Simulation summary

At the LC-ωPBE-D3(BJ)/SMD//B3LYP-D4 with no outer waters level, aqueous complex formation ([Zn(H2O)6]^2+ + C2H6O7P2^2- = [Zn(C2H6O7P2)(H2O)4] + 2 H2O) (ligand, in any protonation state: 1-hydroxyethane-1,1-diphosphonate) (remark: the same calculation in ωB97M-V/SMD missed its lab check; the method's mean absolute error on like measurements is 10.4 log units) shows a log K for binding at 25 °C of 15.1.
At the r²SCAN-D4/SMD//B3LYP-D4 with 12 explicit outer waters level, aqueous complex formation ([Ce(SO4)(H2O)7]^2+ + SO4^2- = [Ce(SO4)2(H2O)5] + 2 H2O) (ligand, in any protonation state: sulfate) (remark: the same calculation in ωB97M-V/SMD missed its lab check; the method's mean absolute error on like measurements is 2.9 log units) shows a log K for binding at 25 °C of 9.1.